Simulation summary

r2SCAN meta-GGA predicts that MgGeF6 (R-3) has an energy above hull of 0.0 meV/atom, a cohesive energy of 4.50 eV/atom and a density of 3.68 g/cm³.
HSE06 + spin-orbit coupling gives holes in YInS3 (P21/m) a Seebeck coefficient at 300 K (doping 1e+18 per cm³) of 589 μV/K, a Seebeck coefficient at 300 K (doping 1e+19 per cm³) of 392 μV/K, a Seebeck coefficient at 300 K (doping 1e+20 per cm³) of 205 μV/K and a Seebeck coefficient at 300 K (doping 1e+21 per cm³) of 59 μV/K.